First-principles data

Task: estimate the SCAN+rVV10 result for substitutional rhodium on the silicon site in ThSi2-type yttrium disilicide (substituted fraction x = 1/20).
Answer: density of states within about 0.4 eV of the Fermi energy 0.393 states/eV per atom

Q: What does HSE give for tetragonal Pt4Au(110) (I4/m) (13.3 Å slab)?
A: The computed bandgap is 0.00 eV.

Task: estimate the r²SCAN result for Se substituting for O in Hf2O (Pnnm) (1 in 8).
Answer: cell length a 5.171 angstrom, length of lattice vector b 5.798 angstrom, unit-cell edge length c 3.203 angstrom, average distance from the dopant site to its 6 nearest neighbors 2.503 angstrom and per-atom volume change ΔV/V0 5.030 %

Q: What does GGA-PBEsol give for tetragonal Y3CuZn2(101) (P4/mmm) (13.2 Å slab)?
A: The density of states within about 0.2 eV of the Fermi energy is 0.925 states/eV per atom.

Q: What does N12 give for a substitutional zirconium dopant (12-fold site) in δ-elemental chromium (substituted fraction x = 1/32)?
A: The density of states within about 0.4 eV of the Fermi energy is 0.998 states/eV per atom.

Task: estimate the LDA result for WVS4 (P-3m1).
Answer: density of states within about 0.4 eV of the Fermi energy 0.389 states/eV per atom, spin polarization near the Fermi level -2.51 % and max. atomic spin moment ms 0.306 μB

Task: estimate the r²SCAN result for substitutional molybdenum on the silicon site in epsilon-iron monosilicide (substituted fraction x = 1/16).
Answer: computed HOMO-LUMO energy gap ΔEHL 0.000 eV

Task: estimate the GGA-PBEsol result for substitutional zinc on the indium site in triclinic Hf5In2 (P-1) (substituted fraction x = 1/8).
Answer: substitution energy E_sub 0.43 eV

Q: What does GGA-PBEsol give for a neutral missing rhodium atom (site 3 of 4) in tetragonal Ru2Rh9Pt (P4/mmm) (48-atom supercell, referenced to the pure elements)?
A: The defect formation energy is 2.35 eV.

Task: estimate the PBEsol+D3(BJ) result for BaCu2Si (C2/m).
Answer: density of states within about 0.4 eV of the Fermi energy 0.442 states/eV per atom

Q: What does PET-OMat-S (machine-learned potential) give for the (001) surface of Rh2MoO6 (P42/mnm) (4.5 Å film)?
A: The specific surface energy is 1.89 J m-2.

Task: estimate the MACE-MPA-0 (machine-learned potential) result for monoclinic Mo2Ir3Pt3 (Pm).
Answer: arithmetic mean of the Voigt and Reuss shear moduli 147.5 GPa, Young's modulus (Voigt–Reuss–Hill average) 384.2 GPa, maximum zone-centre vibrational frequency of the computational cell 194.3 cm⁻¹, energy of mixing ΔE_mix (reference states: MoIr3 and MoPt3, both in space group P63/mmc) 54.58 meV atom⁻¹, Voigt-Reuss-Hill Poisson ratio ν_VRH 0.302 and polycrystalline longitudinal elastic wave velocity vl 5.239 km s⁻¹

Q: What does GGA-PBEsol give for a neutral missing lanthanum atom (site 2 of 2) in orthorhombic La2HfZrO7 (Imma) (44-atom supercell, referenced to the pure elements)?
A: The defect formation energy is 13.57 eV.

Task: estimate the OFR2 result for tetragonal Zr2RuOsFe2Sn2 (P-42m).
Answer: computed bandgap 0.00 eV

Task: estimate the r2SCAN+rVV10 result for neutral interstitial oxygen in triclinic MnVP2O8F2 (P-1) (28-atom supercell, referenced to the pure elements) (remark: doubtful: it includes the strain energy of another functional's geometry).
Answer: defect formation energy 1.88 eV

Q: What does GGA-PBEsol give for the (11-20) surface of CePdP (P63/mmc) (4.1 Å film)?
A: The mean distance to the closest neighbouring atom is 2.559 angstrom, the slab thickness between the outermost nuclei is 2.155 angstrom and the min. internuclear distance is 2.399 angstrom.

Task: estimate the HSE result for hexagonal La3AuGa3Ge2 (P-62m).
Answer: computed bandgap 0.00 eV

Task: estimate the GGA-PBEsol result for substitutional sodium on the potassium site in a sheet of KOsOBr4 (substituted fraction x = 1/4).
Answer: spin polarization near the Fermi level -2.83 % and max. atomic spin moment ms 0.068 μB

Q: What does r²SCAN give for Ti substituting for Ca in CaAl2O4 (P21/m) (1 in 4)?
A: The net spin magnetization integrated over the cell is 2 μB and the max. atomic spin moment ms is 1.528 μB.

Task: estimate the B3LYP result for monoclinic MgCu2SiS3Se (Cm).
Answer: computed largest energy gap near the Fermi level 2.837 eV and computed HOMO-LUMO energy gap ΔEHL 2.837 eV

Q: What does r²SCAN give for O substituting for C in Mo3Al2C (P4132) (1 in 4)?
A: The density of states within about 0.4 eV of the Fermi energy is 0.647 states/eV per atom.

Q: What does LDA give for a 2D slab of monoclinic HfZrS3Se (C2/m) (layer count 2)?
A: The electron effective mass is 0.36 m_e.

Q: What does r²SCAN give for cubic MgNbCo2 (Fm-3m)?
A: The E_form is -0.03 eV per atom.

Task: estimate the HSE result for cubic Fr2PdH6(110) (Fm-3m) (6.4 Å slab).
Answer: computed bandgap 4.44 eV